Computed values

DFT (r2SCAN) gives a Ga atom (bonded to 5 O; to 4 O without the defect; 3.69 Å from the defect) at an O vacancy holding one H (charge -1; as H on metal; the missing O was bonded to 2 In and 1 Ga; nearest metals Ga at 1.9 Å, In at 2.0 Å, In at 2.2 Å, Zn at 3.3 Å and Zn at 3.4 Å) in a-InGaZnO4 at a low density of 4.75 g/cm³ (remark: such values missed their lab check; a learned potential made the glass; the structure isn't a minimum in HSE06; metals trap two of the electrons, and in HSE06 such forms are almost never as stable as charge +1) a C_Q(⁷¹Ga) of 9.1 MHz and an asymmetry parameter η of the electric field gradient tensor of 0.74.